Computed values

Compound & Symmetry & Method & Bulk modulus B$_0$ [GPa] & expt. \\
\hline
Ba$_9$Mn$_7$O$_{21}$ & R-3c & r²SCAN & 107 & - \\
In6HfS8 & Fm-3m & r2SCAN+rVV10 & 56 & - \\
Tl$_2$La$_4$Ag$_4$Te$_9$ & C2/m & r²SCAN & 33 & - \\
CrPO$_4$ & Cmmm & r2SCAN+U & 273 & - \\
ordered Cs$_{0.75}$Rb$_{0.125}$Na$_{0.125}$Pb & Pa-3 & r2SCAN+rVV10 & 12 & - \\
Mg$_3$BN$_3$ & P6$_3$/mmc & r2SCAN+rVV10 & 110 & - \\
HfTi$_2$C$_3$ & P-3m1 & r²SCAN & 253 & - \\
LaInBiSb & P2$_1$/m & r2SCAN+rVV10 & 55 & - \\
PaFeBi & F-43m & r²SCAN & 87 & - \\
ordered MgTe$_{0.5}$S$_{0.5}$ & P6$_3$/mmc & r2SCAN+rVV10 & 63 & - \\
Ag$_2$MnO$_3$ & P4$_1$2$_1$2 & r2SCAN+U & 101 & - \\
Ti$_5$GeN$_4$ & P6$_3$/mmc & r²SCAN & 237 & - \\
rhombohedral NdRbTe2 & R-3m & r2SCAN+rVV10 & 30 & - \\
Ti$_{13}$Co$_2$ & P-1 & r²SCAN & 122 & - \\
stoiberite (Cu$_5$V$_2$O$_{10}$) & - & r2SCAN+U & 53 & - \\
MgNi$_3$O$_4$ & I4/mmm & r2SCAN+U & 201 & - \\
NbGe & Pnma & PBEsol & 173 & - \\
HfNb$_4$N & P4/nmm & r²SCAN & 193 & - \\
Tl$_2$Te$_2$O$_7$ & Imma & r²SCAN & 113 & - \\
FeB$_4$O$_7$ & Cmcm & r2SCAN+U & 229 & - \\
Al & P6$_3$/mmc & r²SCAN & 93 & Al (Fm-3m): bulk modulus 70 GPa \\
WRuOs & Ama2 & r²SCAN & 355 & - \\
Rb$_2$CdGeTe$_4$ & Fddd & r2SCAN+rVV10 & 15 & - \\
Lu3HfTe4 & Pm-3m & r2SCAN+rVV10 & 75 & - \\